r²SCAN gives an In atom (bonded to 5 O; 3.33 Å from the defect) at interstitial H (charge -1; as H on metal; nearest metals Zn at 1.8 Å, In at 1.9 Å, Zn at 2.7 Å, Ga at 2.7 Å and In at 2.8 Å) in a-InGaZnO4 (low density, 5.24 g/cc) (remark: not checked against measurements; a learned potential made the glass; usually not the lowest form at this charge; includes a lasting rearrangement of the glass; without the cell's charged background, about 0.2 eV higher per unit of positive charge; with the core hole its sign may differ) an initial-state In 1s binding-energy shift (relative to its element's mean in the defect-free film) of 0.27 eV and an initial-state In 1s binding-energy shift (relative to the same atom without the defect) of -0.08 eV.